Crystal, Space group, Functional, Elastic Debye temperature θ_D [K]
MgScCu, "Cmcm, #63", DFT (PBEsol), 324.9
Li2ZnGeS2Se2, "C2, #5", DFT (PBEsol), 267.7